First-principles data

| Crystal | System | Method | Remark | log10(rate on oxidised TiN / rate on SiOCH) at 250 °C | log10(rate on oxidised TiN / rate on SiOCH) at 350 °C |
|---|---|---|---|---|---|
| TiN(111), with a full layer of O in the places of the next N, and H on one O in three versus methylated amorphous SiO2 (a model of SiOCH), with 2.8 Si-CH3 and 1.4 OH per nm² | initial uptake of bis(ethylcyclopentadienyl)ruthenium after the inhibitor (dimethylamino)trimethylsilane (100 Pa; a full layer wherever it stays), precursor at 10 Pa | transition-state theory on r2SCAN+rVV10 (no better than guessing on published processes) | this method missed its lab check on sticking probabilities; first steps on ideal surfaces, not a film's selectivity; one patch of a glass that a learned potential made; the slab may have a lower form; this approach missed its lab check on selectivity; uptake on oxidised TiN is rough | 9.0 | 6.9 |